DFT results

gas-phase reaction GeCl2(NMe3) → GeCl2 + NMe3 / PBE0-D3(BJ) / Ge-N distance to the leaving ligand in the reactant: 2.204 Å / total Wiberg-Mayer bond order to the leaving ligand: 0.48 / relaxed force constant of the bond that breaks: 80 N/m / Bader charge on the leaving ligand in the reactant: 0.15 e / electronic dissociation energy to unrelaxed fragments: 130 kJ/mol
the gas-phase reaction GeCl4(NH2Me) → GeCl4 + MeNH2 / PBE0-D3(BJ) / Ge-N distance to the leaving ligand in the reactant: 2.199 Å / total Wiberg-Mayer bond order to the leaving ligand: 0.38 / relaxed force constant of the bond that breaks: 54 N/m / Bader charge on the leaving ligand in the reactant: 0.16 e / electronic dissociation energy to unrelaxed fragments: 118 kJ/mol